At the r2SCAN level, Ag2HgSiSe3S [Cm] shows an elastic shear modulus of 12 GPa and a Young's modulus of 34 GPa.